First-principles data

* gaseous GaHCl2, name: dichlorohydridogallium: G0W0@ωB97X-D3(BJ)//ωB97X-D3(BJ) (remark: not checked against measurements) EB of occupied level 2 (numbered from the HOMO, degenerate levels grouped) 11.9 eV, EB of occupied level 3 (numbered from the HOMO, degenerate levels grouped) 12.6 eV, EB of occupied level 4 (numbered from the HOMO, degenerate levels grouped) 13.3 eV, EB of occupied level 5 (numbered from the HOMO, degenerate levels grouped) 13.4 eV, EB of occupied level 6 (numbered from the HOMO, degenerate levels grouped) 16.3 eV, EB of occupied level 7 (numbered from the HOMO, degenerate levels grouped) 24.7 eV
* gaseous Sn(tBu)(NMe2), name: (tert-butyl)(dimethylamido)tin: G0W0@ωB97X-D3(BJ)//ωB97X-D3(BJ) (remark: not checked against measurements) EB of occupied level 2 (numbered from the HOMO, degenerate levels grouped) 8.4 eV, EB of occupied level 3 (numbered from the HOMO, degenerate levels grouped) 10.1 eV, EB of occupied level 4 (numbered from the HOMO, degenerate levels grouped) 11.6 eV, EB of occupied level 5 (numbered from the HOMO, degenerate levels grouped) 12.9 eV, EB of occupied level 6 (numbered from the HOMO, degenerate levels grouped) 13.1 eV, EB of occupied level 7 (numbered from the HOMO, degenerate levels grouped) 13.6 eV
* gaseous AlCl2(OPh), name: dichloro(phenoxo)aluminium: G0W0@ωB97X-D3(BJ)//ωB97X-D3(BJ) (remark: not checked against measurements) EB of occupied level 2 (numbered from the HOMO, degenerate levels grouped) 9.4 eV, EB of occupied level 3 (numbered from the HOMO, degenerate levels grouped) 11.6 eV, EB of occupied level 4 (numbered from the HOMO, degenerate levels grouped) 12.3 eV, EB of occupied level 5 (numbered from the HOMO, degenerate levels grouped) 12.5 eV, EB of occupied level 6 (numbered from the HOMO, degenerate levels grouped) 12.7 eV, EB of occupied level 7 (numbered from the HOMO, degenerate levels grouped) 13.0 eV
* gaseous GaMe2(OSiH3), name: dimethyl(siloxo)gallium: G0W0@ωB97X-D3(BJ)//ωB97X-D3(BJ) (remark: not checked against measurements) EB of occupied level 2 (numbered from the HOMO, degenerate levels grouped) 10.9 eV, EB of occupied level 3 (numbered from the HOMO, degenerate levels grouped) 11.2 eV, EB of occupied level 4 (numbered from the HOMO, degenerate levels grouped) 12.4 eV, EB of occupied level 5 (numbered from the HOMO, degenerate levels grouped) 13.1 eV, EB of occupied level 6 (numbered from the HOMO, degenerate levels grouped) 13.1 eV, EB of occupied level 7 (numbered from the HOMO, degenerate levels grouped) 14.3 eV
* gaseous In(OSiH3), name: (siloxo)indium: G0W0@ωB97X-D3(BJ)//ωB97X-D3(BJ) (remark: not checked against measurements) EB of occupied level 2 (numbered from the HOMO, degenerate levels grouped) 10.5 eV, EB of occupied level 3 (numbered from the HOMO, degenerate levels grouped) 12.7 eV, EB of occupied level 4 (numbered from the HOMO, degenerate levels grouped) 14.1 eV, EB of occupied level 5 (numbered from the HOMO, degenerate levels grouped) 17.3 eV, EB of occupied level 6 (numbered from the HOMO, degenerate levels grouped) 24.7 eV, EB of occupied level 7 (numbered from the HOMO, degenerate levels grouped) 28.8 eV
* gaseous Sn(OH)(dmamp), name: (1-dimethylamino-2-methyl-2-propoxo)(hydroxo)tin: G0W0@ωB97X-D3(BJ)//ωB97X-D3(BJ) (remark: not checked against measurements) EB of occupied level 2 (numbered from the HOMO, degenerate levels grouped) 9.2 eV, EB of occupied level 3 (numbered from the HOMO, degenerate levels grouped) 9.8 eV, EB of occupied level 4 (numbered from the HOMO, degenerate levels grouped) 10.4 eV, EB of occupied level 5 (numbered from the HOMO, degenerate levels grouped) 10.8 eV, EB of occupied level 6 (numbered from the HOMO, degenerate levels grouped) 11.9 eV, EB of occupied level 7 (numbered from the HOMO, degenerate levels grouped) 12.1 eV
* gaseous GaMe2(CH2Ph), name: (benzyl)dimethylgallium: G0W0@ωB97X-D3(BJ)//ωB97X-D3(BJ) (remark: not checked against measurements) EB of occupied level 2 (numbered from the HOMO, degenerate levels grouped) 9.1 eV, EB of occupied level 3 (numbered from the HOMO, degenerate levels grouped) 9.8 eV, EB of occupied level 4 (numbered from the HOMO, degenerate levels grouped) 10.3 eV, EB of occupied level 5 (numbered from the HOMO, degenerate levels grouped) 12.0 eV, EB of occupied level 6 (numbered from the HOMO, degenerate levels grouped) 12.4 eV, EB of occupied level 7 (numbered from the HOMO, degenerate levels grouped) 13.3 eV
* gaseous ZnCl(OH), name: chloro(hydroxo)zinc: G0W0@ωB97X-D3(BJ)//ωB97X-D3(BJ) (remark: not checked against measurements) EB of occupied level 2 (numbered from the HOMO, degenerate levels grouped) 11.8 eV, EB of occupied level 3 (numbered from the HOMO, degenerate levels grouped) 12.1 eV, EB of occupied level 4 (numbered from the HOMO, degenerate levels grouped) 12.3 eV, EB of occupied level 5 (numbered from the HOMO, degenerate levels grouped) 13.4 eV, EB of occupied level 6 (numbered from the HOMO, degenerate levels grouped) 15.8 eV, EB of occupied level 7 (numbered from the HOMO, degenerate levels grouped) 18.5 eV
* gaseous Zn(MeCp)2, name: bis(methylcyclopentadienyl)zinc: G0W0@ωB97X-D3(BJ)//ωB97X-D3(BJ) (remark: not checked against measurements) EB of occupied level 2 (numbered from the HOMO, degenerate levels grouped) 8.3 eV, EB of occupied level 3 (numbered from the HOMO, degenerate levels grouped) 8.5 eV, EB of occupied level 4 (numbered from the HOMO, degenerate levels grouped) 8.8 eV, EB of occupied level 5 (numbered from the HOMO, degenerate levels grouped) 11.9 eV, EB of occupied level 6 (numbered from the HOMO, degenerate levels grouped) 11.9 eV, EB of occupied level 7 (numbered from the HOMO, degenerate levels grouped) 12.2 eV
* gaseous MgCl(SH), name: chloro(sulfanyl)magnesium: G0W0@ωB97X-D3(BJ)//ωB97X-D3(BJ) (remark: not checked against measurements) EB of occupied level 2 (numbered from the HOMO, degenerate levels grouped) 11.0 eV, EB of occupied level 3 (numbered from the HOMO, degenerate levels grouped) 11.7 eV, EB of occupied level 4 (numbered from the HOMO, degenerate levels grouped) 12.9 eV, EB of occupied level 5 (numbered from the HOMO, degenerate levels grouped) 14.0 eV, EB of occupied level 6 (numbered from the HOMO, degenerate levels grouped) 22.0 eV, EB of occupied level 7 (numbered from the HOMO, degenerate levels grouped) 24.2 eV